First-principles data

Calculations on a neutral vacancy on the Ni sublattice in Cu4Ni in I4/mmm (supercell of 25 atoms, under nickel-rich conditions) with SevenNet-l3i5 (machine-learned potential) yield a ΔE_f of 1.0 eV.

Calculations on Ni4Sc5Zn in P4/mmm with DFT-HSE06 yield a D(E) averaged from about 0.2 eV below to about 0.2 eV above E_F of 0.534 states/eV per atom.

Calculations on the (101) surface plane of Cr8Rh in I4/mmm (10.8-Å-thick slab) with DFT-HSE06 yield a D(E) averaged from about 0.2 eV below to about 0.2 eV above E_F of 0.604 states/eV per atom.

Calculations on AgO2Sr in C2/m with DFT-r2SCAN yield a hole effective mass m_h* harmonically averaged over directions of 0.791 m0, a shear modulus (VRH average) of 34.90 GPa, a VRH-averaged elastic modulus E of 92.99 GPa, a Poisson's ratio (Voigt–Reuss–Hill average) of 0.332, a polycrystalline longitudinal sound velocity of 4.770 km s⁻¹ and an isotropic aggregate V_S of 2.392 km s⁻¹.

Calculations on Bi substituting for Te (next to 6 Pb) in PbSnSeTe in R-3m (1 in 8) with PET-OMat-S (machine-learned potential) yield a substitution energy of 1.3 eV.

Calculations on the (100) surface plane of ordered ZnSn0.5Ge0.5As2 in I-4 (5.7-Å-thick slab) with DFT-HSE06 yield a calculated direct gap E_g,dir of 0.469 eV.

Calculations on a neutral Al vacancy (next to 4 As) in Al6As5Sb in C222 (24-atom cell) with DFT-HSE06 yield a calculated width of the largest electronic gap close to E_F of 1.201 eV and a calculated gap between the highest occupied and lowest unoccupied levels of 0.000 eV.

With OFR2, we obtain for Cd at the Bi position in Bi2Ca2Se5 in P-3m1 (1 out of 8) (remark: doubtful: it includes the strain energy of another functional's geometry) a substitution energy of 0.7 eV.

With DFT-PBEsol, we obtain for a neutral vacancy on the In sublattice (site 2 of 3) in AlIn6Sb7 in I-4m2 (28-atom cell, chemical potentials of the pure elements) a ΔE_f of 2.3 eV.

Calculations on the (110) surface plane of Co2FeNi2Pt3 in P4mm (9.4-Å-thick slab) with SOGGA yield a work function φ of 5.1 eV.

With PET-OMat-S (machine-learned potential), we obtain for AuMnZr6 in Cmmm a cell volume per atom of 21 Å³/atom.

With PBEsol+DMFT, we obtain for the (100) surface plane of CoMn3 in I4/mmm (3.5-Å-thick slab) a maximum PM-phase persistent d-shell moment of 3.850 μ_B and a maximum instantaneous local moment of a d shell of 3.939 μ_B.

Calculations on Ge4Nb2TaZr3 in P2/m with SevenNet-l3i5 (machine-learned potential) yield a shear modulus (VRH average) of 58.05 GPa, a VRH-averaged elastic modulus E of 154.2 GPa, a highest zone-center phonon frequency of the computed cell of 268.2 cm^-1, an energy relative to the composition-weighted average of Zr5TaGe4 and Nb5TaGe4 in their P4/m forms of 5.808 meV atom⁻¹, a Poisson's ratio (Voigt–Reuss–Hill average) of 0.328 and a polycrystalline longitudinal sound velocity of 5.190 km s⁻¹.

With DFT-r2SCAN, we obtain for InLaSe2 in R-3m a bulk modulus of 37 GPa.

Calculations on Pd5Sc4Zr in P4/mmm with DFT-r2SCAN yield a formation energy from the elements of -0.9 eV per atom.

With HSE12, we obtain for an isolated sheet of ScSe3Si in R-3 (number of layers: 1) an ionization potential of 7.0 eV.

With rev-vdW-DF2, we obtain for a neutral vacancy on the Zn sublattice (site 3 of 4) in SSe6Zn7 in Imm2 (28-atom supercell) (remark: doubtful) a total spin moment per cell of 0.197 μ_B and a largest single-site spin moment (m_max) of 0.055 μ_B.

Calculations on Bi at the Pb position (next to 6 Te) in Pb3SeSn3Te5 in P2/m (1 out of 6) with DFT-HSE06 yield a calculated gap between the highest occupied and lowest unoccupied levels of 0.000 eV.

Calculations on neutral Cd on the Hg site (site 3 of 3) in Cd4Hg3Te7 in P1 (28-atom supercell) with vdW-DF2 yield a calculated gap between the highest occupied and lowest unoccupied levels of 0.000 eV.

With revTPSS, we obtain for the (11-20) surface plane of ordered MgSe0.5Te0.5 in R3m (10.9-Å-thick slab) a calculated direct gap E_g,dir of 2.571 eV.

Calculations on the (001) surface plane of NiO6Ta2 in P4_2/mnm (9.0-Å-thick slab) with HSEsol yield an ionization potential of 8.3 eV.

With DFT-r2SCAN, we obtain for S at the Br position in BrH2ISr2 in P4mm (1 out of 4) a total spin moment per cell of 1 μ_B and a largest single-site spin moment (m_max) of 0.689 μ_B.

Calculations on AgGe4Ir3La2 in C222 with DFT-r2SCAN yield a D(E) averaged from about 0.4 eV below to about 0.4 eV above E_F of 0.551 states/eV per atom.

With BEEF-vdW, we obtain for Cu at the Pt position in Cu3Au-type Ni3Pt (1 out of 8) (remark: doubtful: it includes the strain energy of another functional's geometry) a substitution energy of 0.4 eV.